GeSiO3 [Amm2]; r²SCAN (remark: doubtful); hole mass (harmonic mean over directions): 1.367 m_e
LaYO3 [P3m1], +1.5% uniaxial strain along [0001]; GGA-PBE (remark: doubtful); hole mass (harmonic mean over directions): 1.171 m_e
GaSc₅N₆ [No. 187], under uniaxial strain of +3% in the [0001] direction, other dimensions fixed; GGA-PBEsol; hole mass (harmonic mean over directions): 0.278 m_e; energy relative to the unstrained cell: 10.68 meV/atom; uniaxial stress, positive in tension: 8.528 GPa
NaCoZr₂Cl₁₁ [No. 12]; PBE+U (remark: doubtful); hole mass (harmonic mean over directions): 1.903 m_e
BiAlO3 [R3m], at 2.5 GPa; GLLB-SC; hole mass (harmonic mean over directions): 1.049 m_e
ScGe₂SbS₅ [No. 156]; LDA; hole mass (harmonic mean over directions): 0.407 m_e
cubic perovskite LaAlO₃, (001) biaxial strain, ε = +1.6%; r2SCAN+rVV10 (remark: doubtful); hole mass (harmonic mean over directions): 0.907 m_e
ordered InSe₀.₅S₀.₅ [No. 31], under an applied pressure of 2 GPa; GGA-PBE; hole mass (harmonic mean over directions): 0.331 m_e
Sr₂ScNbO₆ [No. 38]; LDA (remark: doubtful); hole mass (harmonic mean over directions): 1.536 m_e
HgSO₄ [No. 216]; LDA (remark: doubtful); hole mass (harmonic mean over directions): 6.409 m_e
CaCO₃ [No. 62], (010) biaxial strain, ε = +2%; PBE+D3(BJ); hole mass (harmonic mean over directions): 2.969 m_e
AlB3N4 [Pmm2]; GFN1-xTB (tight binding) (remark: doubtful: it relaxed to a cell whose proportions differ from the given one's by over 8%); hole mass (harmonic mean over directions): 1.355 m_e
ordered MoSe₁.₅Te₀.₅ [No. 156]; GLLB-SC; hole mass (harmonic mean over directions): 1.175 m_e
ordered Mg₀.₅Zn₀.₅Se [No. 156]; GGA-PBEsol; hole mass (harmonic mean over directions): 0.406 m_e
C₅Si [No. 156], (0001) biaxial strain, ε = -0.75%; GGA-PBE; hole mass (harmonic mean over directions): 0.530 m_e
SiO₂ [No. 15], uniaxial strain ∥ [001]: +0.8%; PW91 (remark: doubtful); hole mass (harmonic mean over directions): 2.463 m_e